Calculated properties

Formula	Case	Method	Remark	ΔE of dissociation at 0 K [eV]
NH3⁺ formation by elimination of neutral Co(CO)2(NO) from gas-phase Co(CO)2(NO)(NH3)⁺	-	ωB97M-V//ωB97X-D3(BJ)	not checked against measurements; spin-contaminated	4.42
the gas-phase dissociation Hf(vinyl)(OMe)3⁺ → Hf(vinyl)(OMe)2⁺ + OCH3	-	ωB97M-V//ωB97X-D3(BJ)	not checked against measurements	2.76
gas-phase reaction C2F5CH2OH⁺ → CF3CF2CH2O⁺ (rearranged) + H	parent molecule: 2,2,3,3,3-pentafluoro-1-propanol	ωB97M-V//ωB97X-D3(BJ)	not checked against measurements	1.41
the gas-phase dissociation RuF3(NH2)⁺ → RuF2(NH2)⁺ + F	-	ωB97M-V//ωB97X-D3(BJ)	not checked against measurements	2.64
breakup of the free negative ion ClO3⁻ into ClO2 and O⁻ fragments	-	ωB97M-V//ωB97X-D3(BJ)	not checked against measurements	4.16
gas-phase dissociation Ru(allyl)Cl(CO)⁻ → Ru(allyl)(CO)⁻ + Cl	-	ωB97M-V//ωB97X-D3(BJ)	not checked against measurements; a ground state's spin is unsure	4.78
the gas-phase dissociation Co(O2CH)⁺ → Co⁺ + O2CH	-	ωB97M-V//ωB97X-D3(BJ)	not checked against measurements	3.78
gas-phase dissociation AlH2(NEtMe2)⁻ → AlH(NEtMe2)⁻ (as loosely held pieces) + H	-	ωB97M-V//ωB97X-D3(BJ)	not checked against measurements	3.20